DFT results

clean (110) surface of NiAl, surface Ni atom (bonded to 6 Al and 4 Ni, and to Cl of the adsorbate; 0.1 Å below the adsorbate-free surface's top heavy atom; one of 4 alike) beside reacted PCl3 (split into P (on Al and Ni) and 3 × Cl (on Al and Ni)), coverage 1.08 × 10¹⁴ cm⁻² by r2SCAN ΔSCF on r2SCAN+rVV10 geometries (remark: its lab check passed, but had no case like this; other products may be lower) → Ni 2p3/2 XPS peak position on a Fermi-referenced binding-energy scale calibrated with one measured line 852.50 eV, Ni 2p3/2 relative binding energy (substrate line set to zero) -0.37 eV, initial-state contribution to the substrate-referenced nickel 2p3/2 binding-energy shift -0.30 eV, Ni 2p3/2 XPS shift due to final-state effects, measured from the substrate's own peak -0.07 eV
clean (010) face of orthorhombic NiSi (Pnma, shortest axis b), surface Ni atom (bonded to 4 Si, and to Cl of the adsorbate; 0.2 Å above the adsorbate-free surface's top heavy atom) beside reacted SiMe2Cl2 (split into C2H6ClSi (on Ni and Si) and Cl (on Si)), coverage 0.89 × 10¹⁴ cm⁻² by r2SCAN ΔSCF on r2SCAN+rVV10 geometries (remark: its lab check passed, but had no case like this; the thin slab distorts; the surface is metastable, as it has a lower form; its calibration, in a metal, may not carry over; other products may be lower) → Ni 2p3/2 XPS peak position on a Fermi-referenced binding-energy scale calibrated with one measured line 852.83 eV
bare Ni(100), surface Ni atom (bonded to 8 Ni; level with the surface's top heavy atom; one of 16 alike) by RPBE ΔSCF on r2SCAN+rVV10 geometries (remark: its calibration, in a metal, may not carry over; about the mean of a spin-split line) → Ni 2p3/2 XPS peak position on a Fermi-referenced binding-energy scale calibrated with one measured line 851.51 eV